Simulation summary

* wurtzite Al0.67Sc0.33N(0001) thin-film capacitor with its top and bottom Mo(110) electrodes shorted together, 8 cation planes thick, ordered alloy with zigzag chains of the rarer cation, bcc Mo strained to fit the film, abrupt single-domain model, with 1 N removed and 1 O added for each outermost cation at its top interface, polarized away from the top interface: LDA on r2SCAN+rVV10 geometries (remark: not checked against measurements; includes any change in the interface's reconstruction) energy change from the stoichiometric interface (relative to N2 and O2 at 0 K, uncorrected) -2.22 eV per N replaced